{"formula": "trigonal In2AlGaN3As", "sg": "P3m1, no. 156", "case": "m/n superlattice, m = 1, n = 1", "xc": "MS2", "calculated band gap Eg [eV]": 0.00}
{"formula": "V2FeRu", "sg": "Pmmm", "case": "3 + 3 superlattice", "xc": "DFT (PBEsol)", "magnetic moment [Bohr magnetons per atom]": 0.28}
{"formula": "orthorhombic ZrTiNb4Cd2", "sg": "Pmmm, no. 47", "case": "m/n superlattice, m = 2, n = 2", "xc": "HISS", "cell volume per atom [Å3/atom]": 18.7}
{"formula": "monoclinic Y2Ir2AlGa2", "sg": "Cm, no. 8", "xc": "MACE-MPA-0 (machine-learned potential)", "cell volume per atom [Å3/atom]": 19.1}
{"formula": "Mn2Al4GaGe", "sg": "P-6m2", "case": "1 + 1 superlattice", "xc": "DFT (PBEsol)", "formation energy [eV per atom]": -0.17}
{"formula": "monoclinic LaLuV2O8", "sg": "P2/c, no. 13", "case": "m/n superlattice, m = 2, n = 2", "xc": "DFT (r2SCAN)", "La–neighbour distance averaged over the 8 closest atoms [Å]": 2.488, "Lu–neighbour distance averaged over the 8 closest atoms [Å]": 2.360}
{"formula": "trigonal NaLiSc2S4", "sg": "P3m1, no. 156", "case": "m/n superlattice, m = 2, n = 2", "xc": "DFT (PBEsol)", "directionally averaged hole effective mass (harmonic mean) [m₀]": 0.491, "median optical transition energy E_med [eV]": 4.902}
{"formula": "tetragonal TaNbFe2Ni4", "sg": "P4/mmm, no. 123", "case": "m/n superlattice, m = 1, n = 1", "xc": "DFT (PBEsol)", "magnetic moment [Bohr magnetons per atom]": 0.20}
{"formula": "BaMg2Sb2", "sg": "I4/mmm", "xc": "hybrid DFT (HSE06)", "formation energy [eV per atom]": -0.88}
{"formula": "orthorhombic HgCu2SbSe2S2", "sg": "Fmm2, no. 42", "case": "m/n superlattice, m = 1, n = 1", "xc": "DFT (r2SCAN)", "formation energy [eV per atom]": -0.20}
{"formula": "FeNi4Pt", "sg": "Amm2", "xc": "PET-OMat-S (machine-learned potential)", "cell volume per atom [Å3/atom]": 11.8}
{"formula": "Zr3GaN", "sg": "Cmcm", "xc": "WC", "remark": "doubtful: it includes the strain energy of another functional's geometry", "formation energy [eV per atom]": -1.26}